When Sr$_4$Ca$_3$Sn$_3$N$_2$ (Cmmm) is calculated with r2SCAN, the mean Bader basin volume V$_{Bader}$ of Sr is 20.7 Å^3, the mean Bader basin volume V$_{Bader}$ of Ca is 15.4 Å^3, the mean Bader basin volume V$_{Bader}$ of Sn is 50.5 Å^3 and the mean Bader basin volume V$_{Bader}$ of N is 21.1 Å^3. When Na$_2$TiSiS$_5$ (Cmc2$_1$) is calculated with r2SCAN, the mean Bader basin volume V$_{Bader}$ of Na is 9.6 Å^3, the mean Bader basin volume V$_{Bader}$ of Ti is 9.3 Å^3, the mean Bader basin volume V$_{Bader}$ of Si is 6.0 Å^3 and the mean Bader basin volume V$_{Bader}$ of S is 30.7 Å^3. We ran r2SCAN on ScAg$_6$Zn$_5$ (Cmmm) and found that its mean Bader basin volume V$_{Bader}$ of Sc is 11.0 Å^3, its mean Bader basin volume V$_{Bader}$ of Ag is 18.9 Å^3 and its mean Bader basin volume V$_{Bader}$ of Zn is 14.0 Å^3. When MgHf$_2$C (R-3m) is calculated with r2SCAN, the mean Bader basin volume V$_{Bader}$ of Mg is 11.7 Å^3, the mean Bader basin volume V$_{Bader}$ of Hf is 23.1 Å^3 and the mean Bader basin volume V$_{Bader}$ of C is 14.2 Å^3. We ran r2SCAN+rVV10 on TlDyP$_2$Se$_6$ (P2$_1$) and found that its mean Bader basin volume V$_{Bader}$ of Tl is 29.6 Å^3, its mean Bader basin volume V$_{Bader}$ of Dy is 16.8 Å^3, its mean Bader basin volume V$_{Bader}$ of P is 14.7 Å^3 and its mean Bader basin volume V$_{Bader}$ of Se is 30.4 Å^3. We ran r2SCAN on Zr2CoNi9 (P4/mmm) and found that its mean Bader basin volume V$_{Bader}$ of Zr is 11.9 Å^3, its mean Bader basin volume V$_{Bader}$ of Co is 10.7 Å^3 and its mean Bader basin volume V$_{Bader}$ of Ni is 12.3 Å^3. We ran r2SCAN on MnCo$_8$ (I4/mmm) and found that its mean Bader basin volume V$_{Bader}$ of Mn is 10.7 Å^3 and its mean Bader basin volume V$_{Bader}$ of Co is 11.2 Å^3. We ran r2SCAN+rVV10 on Rb$_2$LiRuBr$_6$ (C2/m) and found that its mean Bader basin volume V$_{Bader}$ of Rb is 28.9 Å^3, its mean Bader basin volume V$_{Bader}$ of Li is 3.6 Å^3, its mean Bader basin volume V$_{Bader}$ of Ru is 14.7 Å^3 and its mean Bader basin volume V$_{Bader}$ of Br is 35.4 Å^3. When Ca$_3$Ni$_7$Pt$_2$ (R-3m) is calculated with r2SCAN, the mean Bader basin volume V$_{Bader}$ of Ca is 12.5 Å^3, the mean Bader basin volume V$_{Bader}$ of Ni is 15.1 Å^3 and the mean Bader basin volume V$_{Bader}$ of Pt is 19.4 Å^3. When Y$_2$Ta$_4$Zn$_3$N$_3$ (C2/c) is calculated with r2SCAN, the mean Bader basin volume V$_{Bader}$ of Y is 14.6 Å^3, the mean Bader basin volume V$_{Bader}$ of Ta is 15.3 Å^3, the mean Bader basin volume V$_{Bader}$ of Zn is 19.0 Å^3 and the mean Bader basin volume V$_{Bader}$ of N is 11.0 Å^3. We ran r2SCAN on SrAg$_2$P$_4$O$_{12}$ (P4/nbm) and found that its mean Bader basin volume V$_{Bader}$ of Ag is 19.1 Å^3, its mean Bader basin volume V$_{Bader}$ of Sr is 16.3 Å^3, its mean Bader basin volume V$_{Bader}$ of P is 2.9 Å^3 and its mean Bader basin volume V$_{Bader}$ of O is 15.1 Å^3. When V2RhPd3 (Pmm2) is calculated with r2SCAN, the mean Bader basin volume V$_{Bader}$ of V is 10.0 Å^3, the mean Bader basin volume V$_{Bader}$ of Rh is 16.2 Å^3 and the mean Bader basin volume V$_{Bader}$ of Pd is 16.3 Å^3. We ran r2SCAN+rVV10 on Na$_3$ScBr$_6$ (P-31c) and found that its mean Bader basin volume V$_{Bader}$ of Na is 9.6 Å^3, its mean Bader basin volume V$_{Bader}$ of Sc is 10.3 Å^3 and its mean Bader basin volume V$_{Bader}$ of Br is 41.2 Å^3. We ran r2SCAN on TaVRu (P4/nmm) and found that its mean Bader basin volume V$_{Bader}$ of Ta is 14.9 Å^3, its mean Bader basin volume V$_{Bader}$ of V is 11.4 Å^3 and its mean Bader basin volume V$_{Bader}$ of Ru is 18.5 Å^3. When Li$_2$MgPt$_2$O$_6$ (C2/m) is calculated with r2SCAN, the mean Bader basin volume V$_{Bader}$ of Li is 3.2 Å^3, the mean Bader basin volume V$_{Bader}$ of Mg is 4.6 Å^3, the mean Bader basin volume V$_{Bader}$ of Pt is 12.6 Å^3 and the mean Bader basin volume V$_{Bader}$ of O is 13.2 Å^3. When Hf (Fmm2) is calculated with r2SCAN, the mean Bader basin volume V$_{Bader}$ of Hf is 22.4 Å^3. We ran r2SCAN+rVV10 on Cs$_3$AcSc$_2$Te$_6$ (C2/m) and found that its mean Bader basin volume V$_{Bader}$ of Cs is 40.1 Å^3, its mean Bader basin volume V$_{Bader}$ of Sc is 12.5 Å^3, its mean Bader basin volume V$_{Bader}$ of Ac is 27.2 Å^3 and its mean Bader basin volume V$_{Bader}$ of Te is 49.0 Å^3. When La$_3$Ag$_2$Zn$_2$ (Immm) is calculated with r2SCAN, the mean Bader basin volume V$_{Bader}$ of La is 26.4 Å^3, the mean Bader basin volume V$_{Bader}$ of Ag is 29.3 Å^3 and the mean Bader basin volume V$_{Bader}$ of Zn is 21.7 Å^3. We ran r2SCAN+rVV10 on Cs$_2$PuO$_5$ (P4/mmm) and found that its mean Bader basin volume V$_{Bader}$ of Cs is 35.0 Å^3, its mean Bader basin volume V$_{Bader}$ of Pu is 12.3 Å^3 and its mean Bader basin volume V$_{Bader}$ of O is 16.5 Å^3. When Ni$_{11}$Ge$_2$Se$_4$ (P4mm) is calculated with r2SCAN+rVV10, the mean Bader basin volume V$_{Bader}$ of Ni is 10.8 Å^3, the mean Bader basin volume V$_{Bader}$ of Ge is 12.4 Å^3 and the mean Bader basin volume V$_{Bader}$ of Se is 21.8 Å^3. When Sn$_5$Se$_7$ (C2/m) is calculated with r2SCAN+rVV10, the mean Bader basin volume V$_{Bader}$ of Sn is 21.4 Å^3 and the mean Bader basin volume V$_{Bader}$ of Se is 30.5 Å^3. We ran r2SCAN+rVV10 on Ba$_3$Al$_2$Bi$_4$ (C2/c) and found that its mean Bader basin volume V$_{Bader}$ of Ba is 31.4 Å^3, its mean Bader basin volume V$_{Bader}$ of Al is 14.3 Å^3 and its mean Bader basin volume V$_{Bader}$ of Bi is 54.3 Å^3. We ran r2SCAN+U on YUF$_6$ (Fm-3m) and found that its mean Bader basin volume V$_{Bader}$ of Y is 12.6 Å^3, its mean Bader basin volume V$_{Bader}$ of U is 21.0 Å^3 and its mean Bader basin volume V$_{Bader}$ of F is 18.6 Å^3. When Ti$_3$PtN (I4/mcm) is calculated with r2SCAN, the mean Bader basin volume V$_{Bader}$ of Ti is 9.6 Å^3, the mean Bader basin volume V$_{Bader}$ of Pt is 28.2 Å^3 and the mean Bader basin volume V$_{Bader}$ of N is 11.1 Å^3.